formula; symmetry; system; theory; remark; calculated bandgap energy [eV]; expt.
Sn2S3Se; P3m1; at 1 GPa; optB88-vdW; -; 0.5; -
PbSe; Cmcm; on the lattice of PbS; r2SCAN; -; 0.7; unstrained PbSe (cubic, Fm-3m): band gap = 0.28 eV (298 K)
tetragonal SrZrO3; P4mm; -; GW (G0W0 from PBE); -; 5.1; -
SnSiO4; F-43m; on the lattice of TiSiO4; r2SCAN; -; 4.5; -
T′-Pr2CuO4; -; +1.6% biaxial strain in the (001) plane; PBE; -; 0.0; -
rhombohedral Mn3FeGe4; R3; at 4 GPa; PBEsol; -; 0.0; -
In2SeS; -; two-dimensional crystal, +1.2% uniaxial strain along a shortest lattice vector; HSE06@PBE; -; 2.2; -
LaLuO3; P3m1; -; HSE06@PBE; doubtful: the k-points may have missed a band edge, or a crossing of bands; 6.0; LaLuO3 (perovskite, Pnma): optical gap = 5.6 eV
tetragonal In3As2Sb; I-4m2; -; HSEsol; -; 0.0; -
hexagonal TaWMoP3; P-6; -; LDA; -; 0.0; -
rhombohedral InGaAl2O6; R3; -; WC; -; 3.2; -
L12 MnNi3; Pm-3m; +1% uniaxial strain along [111]; PBE; -; 0.0; unstrained MnNi3 (ordered fcc, Pm-3m): band gap = 0 eV (metallic, no gap)
trigonal LaYSc2O6; P-3m1; +3% biaxial strain in the (10-10) plane; LDA; -; 3.0; -
ScZnInO4; R3m; -; PW91; -; 1.6; -
cubic BaMgGe; F-43m; -; GW (G0W0 from PBE); -; 0.4; -
trigonal Ga2NAs; P3m1; -; WC; -; 0.0; -
monoclinic In2PAs; Cm; -0.8% biaxial strain in the (001) plane; PBEsol; doubtful: the gap is so narrow that the bands may be crossed or inverted; 0.0; -
GaAlBi2; R3m; -; PBEsol; -; 0.0; -
hexagonal SrAuBi; P6_3/mmc; +1% biaxial strain in the (10-10) plane, other dimensions held; HSE06; doubtful: the step to a band edge, which was taken from another method's bands, may not hold here; 0.0; -
anatase-type ZrO2; I4_1/amd; +1.5% biaxial strain in the (001) plane; GW (G0W0 from PBE); -; 5.5; ZrO2 (phase not stated): band gap = 5.8 eV (gate oxide)
wolframite-type ScTaO4; -; -; r2SCAN+D3(BJ)-ATM; -; 4.7; -
hexagonal MnS; P6_3/mmc; on the lattice of MnSe; HSEsol; -; 2.4; -
cubic SrCaZrTiO6; F-43m; -; PBEsol; -; 2.4; -
monoclinic TiGeSiO6; P2; -3% biaxial strain in the (001) plane; PBEsol; -; 4.3; -
trigonal In4Te2SeS; P3m1; -; B3LYP; doubtful: the step to a band edge, which was taken from another method's bands, may not hold here; 1.0; -
MoCrS6; Pm; -; HSE06; -; 0.7; -
hexagonal ZrSi2C3; P6_3mc; -; HSE03; -; 1.1; -
AlBAs2; P-6m2; -; r2SCAN+rVV10; -; 0.5; -
monoclinic Fe5Co2MnPtNi; Pm; -; PW91; -; 0.0; -
monoclinic Ti2VCN2; C2; Imm2 order; PBE; -; 0.0; -
tetragonal MgVPCl; P4/mmm; -2.25% biaxial strain in the (001) plane, other dimensions held; LDA (VWN); -; 0.0; -
monoclinic Hf2TiN3; C2/m; -2% uniaxial strain along [001]; PBEsol; -; 0.0; -